First-principles data

At the r2SCAN+rVV10 level, Cs2PbO3 (Cmcm) shows a net spin moment of 0.0 μB/atom.
According to r2SCAN+rVV10, ordered GdCu2Ge0.5Si1.5 (P4/mmm) (remark: the magnetic order is undecided) has a net spin moment of 0.0 μB/atom.
At the r2SCAN level, Fe3GaN4 (I-42m) shows a net spin moment of 0.0 μB/atom.
According to r2SCAN, LiMn2ReO6 (R3) has a net spin moment of 0.0 μB/atom.